Computed values

trigonal IrNi2Zn6 (space group P-3m1), 193Ir Mössbauer parameters / DFT (r2SCAN) / electric quadrupole splitting at the iridium nucleus: -0.83 mm/s / electric field gradient Vzz at Ir: -5.40 ×10²¹ V/m² / asymmetry parameter of the electric field gradient at Ir: 0.00
La6IrBr10 (space group P-1) / r2SCAN+rVV10 / magnetic moment: 0.0 Bohr magnetons per atom
BaSi2-type strontium digermanide / DFT (r2SCAN) / conduction-band polaron mass: 0.42 m_0
Ba4SrAu (space group P21/m) / DFT (r2SCAN) / magnitude of e²qQ/h at the Au site: 188 MHz / highest zero-field quadrupole resonance frequency of the Au nuclei: 101 MHz
monoclinic Br2I4Tl2V (space group C2/m) / r2SCAN+U+rVV10 shifted to the HSE06 gap / direct-transition absorption coefficient α(589 nm): 8.5 per μm
hexagonal Ba3C3N3Rh (space group P63/m), negative charge carriers (e⁻) / r2SCAN + spin-orbit coupling (remark: The undoped crystal's own electrons and holes change the coefficient by 10 μV/K or more up to 10¹⁸ per cm³ at 600 K and up to 10¹⁹ at 900 K, and the second set's often at heavier doping and lower temperature too. Those values hang on the gap, and on giving electrons and holes the same relaxation time. r2SCAN usually makes a gap too narrow. HSE06 gives these bands a gap of 0.97 eV) / S at carrier concentration 1e+21 cm⁻³ and T = 300 K: -22 μV/K
monoclinic Ag5AuSn (space group C2/c) / DFT (r2SCAN) / electric field gradient Vzz at Au: 13.1 ×10²¹ V/m² / asymmetry parameter of the electric field gradient at Au: 0.74 / magnitude of e²qQ/h at the Au site: 173 MHz / highest zero-field quadrupole resonance frequency of the Au nuclei: 94.3 MHz
tetragonal Fe4Si3Ti (space group P4/mmm), negative charge carriers (e⁻) / HSE06 + spin-orbit coupling / S at carrier concentration 1e+18 cm⁻³ and T = 300 K: -696 μV/K / S at carrier concentration 1e+19 cm⁻³ and T = 300 K: -499 μV/K / S at carrier concentration 1e+20 cm⁻³ and T = 300 K: -315 μV/K / S at carrier concentration 1e+21 cm⁻³ and T = 300 K: -175 μV/K